- hydroxylated monoclinic HfO2(-111), with 2.3 terminal OH and 2.3 bridging OH per nm², reaction OH* + HCOOH → O2CH* + H2O (surface group's replacement), 1.31 nm² cell: r2SCAN+rVV10 length of the newly formed Hf–O bond in the product 2.22 Å